formula; symmetry; method; half-Heusler (C1_b) relative energy E_rel [meV per atom]
LiBeP; P63/mmc; r2SCAN; 50
LiBeAs; P4/nmm; r2SCAN; 66
NaCdP; P63/mmc; r2SCAN; -22
NaCdAs; P-62m; r2SCAN; -23
NaInGe; P4/nmm; r2SCAN; -50